K3La2NpS6 (space group C2/m) was studied in r2SCAN+rVV10, where its electron mass (at 11° from the normal to the bc plane) equals 0.67 m_e, its electron mass (along b) equals 0.78 m_e and its electron mass (at 11° from c) equals 0.79 m_e.